Computed values

When MoS8Ta2Zr (space group Cm, no. 8) is calculated with optPBE-vdW (remark: doubtful: it includes the strain energy of another functional's geometry), the ΔE_f is -1.18 eV per atom.